{"compound": "AuCoFe", "space_group": "No. 25", "method": "EAM (force field)", "G_VRH [GPa]": 43.69, "isotropic Young's modulus in the Voigt–Reuss–Hill (VRH) scheme [GPa]": 120.0}
{"compound": "Ge3Si3N8", "space_group": "C2", "method": "PBEsol", "G_VRH [GPa]": 121.2, "isotropic Young's modulus in the Voigt–Reuss–Hill (VRH) scheme [GPa]": 308.9}
{"compound": "CuCaO2", "space_group": "No. 123", "method": "CHGNet 0.3.0 (machine-learned potential)", "G_VRH [GPa]": 45.97, "isotropic Young's modulus in the Voigt–Reuss–Hill (VRH) scheme [GPa]": 120.0, "elastic stiffness c11 [GPa]": 246.6, "elastic stiffness c12 [GPa]": 124.8, "elastic stiffness c13 [GPa]": 34.66, "elastic stiffness c33 [GPa]": 131.3}
{"compound": "cubic cadmium(II) telluride", "space_group": "No. 216", "system": "fixed HgTe cell", "method": "MACE-MPA-0 (machine-learned potential)", "G_VRH [GPa]": 12.00, "isotropic Young's modulus in the Voigt–Reuss–Hill (VRH) scheme [GPa]": 32.01, "elastic stiffness c11 [GPa]": 41.12, "elastic stiffness c12 [GPa]": 27.62, "elastic stiffness c44 [GPa]": 17.63, "νH": 0.334, "lab value": "unstrained CdTe (F-43m): shear modulus 13.9 GPa (polycrystal), Poisson's ratio 0.4; unstrained CdTe (cubic, F-43m): C44 20.4 GPa; unstrained CdTe (zincblende, F-43m): Young's modulus 37 GPa, C11 53.51 GPa (298 K), C12 36.81 GPa (298 K)"}
{"compound": "Cd2Zn2S3Se", "space_group": "P3m1", "method": "PET-OMat-S (machine-learned potential)", "G_VRH [GPa]": 22.43, "isotropic Young's modulus in the Voigt–Reuss–Hill (VRH) scheme [GPa]": 59.39, "elastic stiffness c11 [GPa]": 85.37, "elastic stiffness c12 [GPa]": 42.87, "elastic stiffness c13 [GPa]": 36.38, "elastic stiffness c33 [GPa]": 105.5}
{"compound": "PtPdSi2", "space_group": "No. 31", "method": "MACE-MPA-0 (machine-learned potential)", "G_VRH [GPa]": 64.80, "isotropic Young's modulus in the Voigt–Reuss–Hill (VRH) scheme [GPa]": 171.9, "νH": 0.327, "longitudinal sound velocity vl (polycrystalline) [km/s]": 5.036, "transverse elastic wave velocity in the polycrystal [km/s]": 2.554, "Debye temperature (elastic) [K]": 346.0}
{"compound": "HgCd2S2Se", "space_group": "No. 156", "method": "Stillinger-Weber (force field)", "G_VRH [GPa]": 31.94, "isotropic Young's modulus in the Voigt–Reuss–Hill (VRH) scheme [GPa]": 81.51, "elastic stiffness c11 [GPa]": 106.5, "elastic stiffness c12 [GPa]": 39.38, "elastic stiffness c13 [GPa]": 36.12, "elastic stiffness c33 [GPa]": 109.9}
{"compound": "CoFe3B4", "space_group": "No. 6", "method": "PET-OMat-S (machine-learned potential)", "G_VRH [GPa]": 143.7, "isotropic Young's modulus in the Voigt–Reuss–Hill (VRH) scheme [GPa]": 364.8}